Simulation summary

Calculations on rhombohedral LiNbS3 (11-20) in R-3 (t_film = 9.2 Å) with DFT (LDA) yield an E_vac − E_CBM of 5.63 eV.
With DFT-PBEsol, we obtain for a neutral Al monovacancy (V(Al)) in trigonal Y3Al2InN6 in P31m (36-atom simulation cell, with respect to the elemental phases) a defect formation enthalpy ΔH_f of 8.28 eV.